Calculations on the (001) facet of cubic NbC (film thickness 6.7 Å) with DFT-PBE yield an E_vac − E_F of 3.50 eV. As measured, NbC (Fm-3m) has a work function of 3.8 eV.